At the r²SCAN+rVV10 level, one CO2 molecule in densified vitreous SiO₂ (static, min.-energy site, 1 cell, d(center–nearest atom) = 2.01 Å in pristine glass, min. contact d(C···O) = 2.47 Å) (remark: the glass is a bond-switching model) shows a total Bader charge of the molecule of -0.04 e, a r_max (longest bond in the molecule) of 1.172 Å, a maximum atomic displacement of the glass of 0.45 Å and a deformation energy of the glass of 0.26 eV.